First-principles data

TaReO6 in No. 5
functional: r2SCAN+rVV10
calculated density: 7.27 g/cc
E_hull (compound itself excluded from the hull): 22 meV/atom
cohesive energy E_c: 6.45 eV per atom

WSeBr in No. 216
functional: r2SCAN
calculated density: 8.48 g/cc
E_hull (compound itself excluded from the hull): 81 meV/atom
cohesive energy E_c: 4.46 eV per atom

K4FeCrO8 in No. 8
functional: r2SCAN+U
calculated density: 2.81 g/cc
E_hull (compound itself excluded from the hull): 50 meV/atom

Ti6Sn5 in No. 194
functional: PBEsol
calculated density: 7.09 g/cc
D(E_F): 1.01 per eV per atom

ScZrF7 in Cmmm
functional: r2SCAN
calculated density: 3.56 g/cc
cohesive energy E_c: 5.86 eV per atom

ScRh2Ge in I4/mmm
functional: r2SCAN
calculated density: 9.03 g/cc
E_hull (compound itself excluded from the hull): 19 meV/atom
cohesive energy E_c: 5.61 eV per atom
D(E_F): 0.25 per eV per atom

ZrAgAu in I4mm
functional: r2SCAN
calculated density: 11.66 g/cc
E_hull (compound itself excluded from the hull): 36 meV/atom
cohesive energy E_c: 4.34 eV per atom
D(E_F): 0.31 per eV per atom

Cu2RhSn in No. 216
functional: r2SCAN
calculated density: 10.06 g/cc
cohesive energy E_c: 4.22 eV per atom
D(E_F): 0.413 per eV per atom

Ba2TeI2 in No. 164
functional: r2SCAN+rVV10
calculated density: 4.61 g/cc
E_hull (compound itself excluded from the hull): 61 meV/atom
cohesive energy E_c: 4.01 eV per atom

Sn2TaO4Cl in No. 123
functional: r2SCAN
calculated density: 7.27 g/cc
cohesive energy E_c: 5.28 eV per atom

CsLa2Pa2As5 in R-3m
functional: PBE
calculated density: 6.91 g/cc
E_hull (compound itself excluded from the hull): 10 meV/atom
cohesive energy E_c: 4.93 eV per atom
D(E_F): 0.96 per eV per atom

cubic Laves phase PuNi2 in Fd-3m
functional: r2SCAN
calculated density: 13.46 g/cc
E_hull (compound itself excluded from the hull): -75 meV/atom
cohesive energy E_c: 4.49 eV per atom
D(E_F): 0.51 per eV per atom
lab value: density = 13.1 g/cm³ (Cu2Mg type, X-ray)

LuSI in No. 166
functional: r2SCAN+rVV10
calculated density: 6.23 g/cc
E_hull (compound itself excluded from the hull): 56 meV/atom
cohesive energy E_c: 4.98 eV per atom
lab value: LuSI (hexagonal): density = 5.7 g/cm³ (X-ray density)

NiO2 in Pnnm
functional: r2SCAN
calculated density: 5.89 g/cc
cohesive energy E_c: 4.24 eV per atom
D(E_F): 0.21 per eV per atom

LaIrIn in Pnma
functional: r2SCAN
calculated density: 10.66 g/cc
E_hull (compound itself excluded from the hull): -21 meV/atom
cohesive energy E_c: 5.26 eV per atom
D(E_F): 0.59 per eV per atom

SrThAl4 in No. 191
functional: r2SCAN
calculated density: 4.60 g/cc
E_hull (compound itself excluded from the hull): 29 meV/atom
cohesive energy E_c: 4.06 eV per atom
D(E_F): 0.35 per eV per atom

alpha-molybdenum(IV) telluride
functional: r2SCAN+D4
calculated density: 7.51 g/cc
E_hull (compound itself excluded from the hull): -79 meV/atom
lab value: density = 7.7 g/cm³

LaNiGe2Si in No. 107
functional: LDA
calculated density: 7.13 g/cc
D(E_F): 0.23 per eV per atom

LaZn3P3 in No. 194
functional: r2SCAN+rVV10
calculated density: 5.02 g/cc
E_hull (compound itself excluded from the hull): 14 meV/atom
cohesive energy E_c: 3.59 eV per atom

Li2PdCl6 in No. 148
functional: vdW-DF-cx
calculated density: 2.98 g/cc
E_hull (compound itself excluded from the hull): 45 meV/atom

trigonal BaSi2 in P-3m1, no spin
functional: r2SCAN+rVV10
calculated density: 4.25 g/cc
cohesive energy E_c: 4.41 eV per atom
D(E_F): 0.28 per eV per atom
lab value: BaSi2 (high-pressure form, EuGe2 type, P-3m1): density = 4.26 g/cm³

Li2Mg2AlP3 in No. 44
functional: r2SCAN
calculated density: 2.03 g/cc
E_hull (compound itself excluded from the hull): 27 meV/atom
cohesive energy E_c: 3.38 eV per atom

CsBaSb in No. 62
functional: r2SCAN+rVV10
calculated density: 4.59 g/cc
E_hull (compound itself excluded from the hull): -42 meV/atom
cohesive energy E_c: 2.95 eV per atom

NaYSiSe4 in No. 40
functional: r2SCAN
calculated density: 4.20 g/cc
E_hull (compound itself excluded from the hull): 50 meV/atom
cohesive energy E_c: 4.17 eV per atom